First-principles data

We ran r2SCAN+rVV10//rev-vdW-DF2 on the reaction HCOOH* → CHOH* + O* on Rh(111) precovered with 1.9 acac per nm² (1.57 nm² cell, acac: acetylacetonate) (remark: the same calculation in rev-vdW-DF2 missed its lab check on clean surfaces' barriers; the barrier may be too high, as the path starts above the reactants' lowest state; the slab's lower magnetic state isn't used; the clean surface's value is doubtful; the clean surface's cell may differ in width) and found that its TS energy shift, covered minus clean surface, gas-referenced is 0.01 eV.
We ran HISS on a Si_C-Hᵢ pair in 4H-carborundum (space group #186) (C site with quasi-cubic stacking, spin magnetic moments of 0 μB in the +1 charge state and 1 μB in the 0 charge state, with the 0 state in a metastable atomic configuration) (remark: one charge is never the lowest (negative U); such values missed their lab check) and found that its luminescence band width at 0 K for capture of a hole by the defect with charge 0 is 0.56 eV.